Simulation summary

Q: What does r²SCAN give for RuRh2Pt (P4mm)?
A: The density of states within about 0.2 eV of the Fermi level is 1.136 states/eV per atom and the mean Fermi velocity is 4.564 10⁵ m/s.

Q: What does PBEsol+DMFT give for Cr3FeCo8 (Cm)?
A: The largest lasting moment of a d shell in the paramagnet is 0.377 μB, the largest instantaneous moment of a d shell is 2.042 μB and the mass enhancement of the quasiparticles is 1.490.

Task: estimate the r²SCAN result for the (11-20) surface of CaPdSeO6 (P312) (10.0 Å film).
Answer: surface energy 1.43 J/m2

Q: What does TM give for MgHf3Ti2Ni6 (Immm)?
A: The density of states within about 0.4 eV of the Fermi level is 0.871 states/eV per atom.

Task: estimate the BLYP result for a neutral Al-on-Co antisite in CoAl5 (I4/mcm) (24-atom cell).
Answer: density of states within about 0.4 eV of the Fermi level 0.337 states/eV per atom

Q: What does WC give for PuPt2 (Fd-3m)?
A: The density of states within about 0.4 eV of the Fermi level is 2.228 states/eV per atom, the spin polarisation near the Fermi level is 79.48 % and the largest spin moment on one atom is 4.916 μB.

Q: What does GGA-PBEsol give for Ta3MoZn8 (P3m1)?
A: The density of states within about 0.4 eV of the Fermi level is 0.385 states/eV per atom.

Task: estimate the r²SCAN result for Mg3TaTi2Os6 (Cmmm).
Answer: bulk modulus 196 GPa

Task: estimate the r²SCAN result for a B substitutional on O in hexagonal zirconium monoxide (1 out of 18).
Answer: substitution energy 5.92 eV

Q: What does HSE give for Mg3ZnGa4 (Immm)?
A: The calculated band gap is 0.00 eV.

Task: estimate the HSE result for the (110) surface of InGaSb2 (Pmc21) (15.4 Å film).
Answer: calculated band gap 1.02 eV
Measurements on bulk Ga0.5In0.5Sb (alloy, F-43m) find a band gap of 0.43 eV.

Task: estimate the GGA-PBEsol result for TiAg2F8 (P-3m1).
Answer: volume 13.9 Å³/atom

Q: What does HSE give for a neutral N interstitial in Zr3TiN4 (Cmmm) (supercell size: 32 atoms, reference: pure elements) (remark: doubtful: it includes the strain energy of another functional's geometry)?
A: The defect formation energy is 2.51 eV.

Q: What does GGA-PBEsol give for Zr4AsN3 (Pm-3m)?
A: The calculated band gap is 0.00 eV.

Q: What does r2SCAN+rVV10 give for the (001) surface plane of YFeF6 (Fm-3m) (8.2 Å slab)?
A: The largest spin moment on one atom is 4.029 μB.

Task: estimate the r²SCAN result for Cl substituting for S (next to 1 Cu and 2 Pt) in CuPtBiS3 (P212121) (1 in 24).
Answer: substitution energy 0.82 eV

Q: What does GGA-PBEsol give for a Sr substitutional on La in perovskite lanthanum lutetium oxide (1 out of 8)?
A: The substitution energy is 3.31 eV.

Task: estimate the HSE result for the (100) surface plane of Cu2MnSiS4 (I-42m) (5.3 Å slab).
Answer: electron affinity 3.22 eV

Task: estimate the MACE-MPA-0 (machine-learned potential) result for the (110) surface plane of Ti4TaRu (C2/m) (11.6 Å slab).
Answer: surface energy 1.99 J/m2

Q: What does vdW-DF-cx give for the (100) surface of KNa2VO4 (I-42m) (14.3 Å film) (remark: doubtful: it includes the strain energy of another functional's geometry)?
A: The surface energy is 0.64 J/m2.

Task: estimate the MS-PBEl result for the (10-10) surface of Ti2AlN (P63/mmc) (12.8 Å film).
Answer: work function 3.71 eV

Q: What does r²SCAN give for a 2D slab of Ta2BSe2 (R-3m) (3-layer)?
A: The density of states within about 0.2 eV of the Fermi level is 0.305 states/eV per atom.

Q: What does DFT-LDA give for a neutral Ti antisite on the Al site in Ti2Pt2Cu2InAl (P-4m2) (supercell size: 32 atoms, reference: pure elements) (remark: doubtful: it includes the strain energy of another functional's geometry)?
A: The defect formation energy is 0.91 eV.

Task: estimate the DFT-LDA result for a Hf substitutional on Y (14-fold site) in Y5Ir3 (P6_3/mcm) (1 out of 20).
Answer: density of states within about 0.4 eV of the Fermi level 0.737 states/eV per atom